HSEsol predicts that a neutral carbon-on-nitrogen antisite in Zr3Hf3C4N2 (P-3m1) (36-atom cell) has a density of states within about 0.4 eV of the Fermi level of 0.140 states/eV per atom.

mBEEF predicts that a neutral platinum self-interstitial in Zn3NiPt2La3 (P-62m) (27-atom cell) has a density of states within about 0.4 eV of the Fermi level of 0.594 states/eV per atom.

r²SCAN predicts that tin-site rhenium in Cu3Au-type SnNi3 (1 in 8) has a density of states within about 0.4 eV of the Fermi level of 0.653 states/eV per atom.

vdW-DF2 gives antimony-site bismuth (8-fold site) in Zr5Sb4 (P6_3/mcm) (1 in 16) a density of states within about 0.4 eV of the Fermi level of 0.626 states/eV per atom.

HSE06 gives ruthenium-site copper in RuCrTa2 (Fm-3m) (1 in 8) a density of states within about 0.4 eV of the Fermi level of 0.211 states/eV per atom.

HSE06 gives Zn substituting for Rh in Ti2Rh (I4/mmm) (1 in 9) a density of states within about 0.4 eV of the Fermi level of 0.408 states/eV per atom.

r2SCAN+SOC predicts that neutral nitrogen at an interstitial site in Al2CuNb (P4/mmm) (32-atom cell) has a density of states within about 0.4 eV of the Fermi level of 0.283 states/eV per atom.

r²SCAN predicts that indium-site silver in In2Au (Fm-3m) (1 in 16) has a density of states within about 0.4 eV of the Fermi level of 0.325 states/eV per atom.

mBEEF predicts that InCuY4 (P2_1/m) has a density of states within about 0.4 eV of the Fermi level of 0.913 states/eV per atom.

r²SCAN gives zirconium-site niobium (11-fold site) in Bi2AuZr6 (P31m) (1 in 18) a density of states within about 0.4 eV of the Fermi level of 0.640 states/eV per atom.

AM05 predicts that SnAlNb6 (Pm-3) has a density of states within about 0.4 eV of the Fermi level of 1.198 states/eV per atom.

PBEsol predicts that a neutral iridium vacancy defect in Al6IrLa (P4/mmm) (32-atom cell) has a density of states within about 0.4 eV of the Fermi level of 0.325 states/eV per atom.

HSE06 predicts that sulfur-site selenium (site 4 of 4) in Sc5S7 (C2/m) (1 in 21) has a density of states within about 0.4 eV of the Fermi level of 0.153 states/eV per atom.

TASK predicts that RuCo3Sc4C8 (I-42m) has a density of states within about 0.4 eV of the Fermi level of 0.330 states/eV per atom.

HSE06 predicts that Co3IrTe8 (C2/m) has a density of states within about 0.4 eV of the Fermi level of 0.362 states/eV per atom.

HSE06 predicts that silicon-site germanium in Al3Fe2Si (Fd-3m) (1 in 4) has a density of states within about 0.4 eV of the Fermi level of 0.307 states/eV per atom.